DFT results

We ran PBEsol on a Pb-on-Hg substitution (Pb_Hg) in Mg2Hg (Pnma, No. 62) (substitution level 1/8) and found that its lattice parameter along the a axis is 6.208 angstrom, its unit-cell parameter b is 4.608 angstrom, its c is 8.885 angstrom, its mean dopant–neighbour distance over the 10 closest atoms is 3.092 angstrom and its ΔV/V (per-atom volumes) is 2.423 %. When ordered Sc0.5In0.5N (R3m, No. 160) is calculated with r²SCAN, the V/N is 15 Å³ per atom. We ran PBE on Cs2PbGeI6 (P4/m, No. 83) and found that its formation energy from the elements is -1.1 eV atom⁻¹. We ran PET-OMAD-S+D3(BJ) (machine-learned potential) on CuAgAl2S2Se2 (P1) and found that its formation energy from the elements is -0.7 eV atom⁻¹. When ZrOSe (P4/nmm) is calculated with HSE06@PBE, the computed Eg (direct) is 1.593 eV. We ran PBEsol on ZrVN2 (R-3m, No. 166) and found that its V/N is 10 Å³ per atom. When a two-dimensional structure of ordered GeTe0.625Se0.375 is calculated with PBE, the mean nearest-neighbor separation is 2.640 angstrom, the vertical distance between the top and bottom atoms is 3.109 angstrom, the lattice parameter along the a axis is 8.693 angstrom, the unit-cell parameter b is 16.57 angstrom, the average distance d_avg from Te to the 3 nearest atoms is 2.827 angstrom and the average distance d_avg from Se to the 3 nearest atoms is 2.624 angstrom. When a neutral Ta vacancy in YScTa2Ga4As4 (C222) (24-atom cell) is calculated with PBEsol, the mean outward relaxation of the nearest neighbours around the defect is 0.080 angstrom and the maximum host-atom displacement is 0.178 angstrom. We ran r²SCAN on a neutral In monovacancy (V_In) (next to 9 Ta) in Ta6In5 (P6_3/mmc, No. 194) (44-atom host supercell) and found that its near-Fermi-level density of states (DOS, window half-width ≈ 0.4 eV) is 0.555 states/eV per atom. We ran LDA on ordered Cd0.5Zn0.5O(11-20) (R3m, No. 160) (film thickness 8.3 Å) and found that its computed E_gap is 0.7 eV. We ran WC on zinc-blende BP(110) (F-43m, No. 216) (film thickness 8.0 Å) (remark: doubtful: it includes the strain energy of another functional's geometry) and found that its surface energy γ is 2.2 J/m². When a neutral O vacancy (next to 3 Sn) in Sn3SiO8 (Cmmm) (24-atom cell, from the pure elements) is calculated with PBE, the E_f is 3.6 eV. When neutral antisite In on the Al sublattice (In_Al) (6-fold site) in InAlO3 (P1, No. 1) (supercell size: 30 atoms, reference: pure elements) is calculated with PET-OMat-S (machine-learned potential), the E_f is 3.5 eV. When Hg3Zn3TeSe5 (P31m, No. 157) is calculated with PBEsol, the formation energy from the elements is -0.4 eV atom⁻¹. When GaP (F-43m) is measured, the band gap is 2.3 eV (p-type). When cubic GaP(110) (film thickness 7.8 Å) is calculated with HSE06@PBE, the computed E_gap is 2.0 eV. We ran r²SCAN on In2GaAsP2 (Cc, No. 9) and found that its hole conductivity effective mass (directional harmonic mean) is 0.189 mₑ. We ran PBE on a Si-on-Al substitution (Si_Al) in 211 MAX phase Nb2AlC (biaxially strained by -0.75% in the ordered crystal's own (0001) plane, 1 out of 8) (remark: doubtful) and found that its substitutional energy is 0.1 eV. We ran PBEsol on Pb4HfZrTi2O12 (I4mm, No. 107) (remark: doubtful) and found that its electron band mass is 0.92 mₑ. When the (010) surface of Rb2Pd3Se4 (Fddd) (5.7 Å film) is calculated with PET-OMat-S (machine-learned potential), the surface energy γ is 0.6 J/m². In the lab, bulk AlN (2H, P63mc) shows a band gap of 6.2 eV (direct). We ran HSE06 on wurtzite AlN(11-20) (P6_3mc, No. 186) (film thickness 11.0 Å) and found that its computed Eg (direct) is 4.176 eV. We ran rSCAN on K2PdCl4 (P4/mmm, No. 123) (remark: doubtful) and found that its hole conductivity effective mass (directional harmonic mean) is 2.667 mₑ. We ran WC on AlSi2 (R-3m) (remark: doubtful) and found that its near-Fermi-level density of states (DOS, window half-width ≈ 0.4 eV) is 0.327 states/eV per atom. We ran PBE on the (010) surface of GeSi7 (Cmm2) (4.7 Å film, hydrogen-capped) and found that its slab thickness between the outermost non-H nuclei is 3.392 angstrom and its d_min (non-H atoms only) is 2.364 angstrom. When a sheet of YCl3 (C2/m) (1 layer) is calculated with r2SCAN+D3(BJ), the electron band mass is 1.69 mₑ.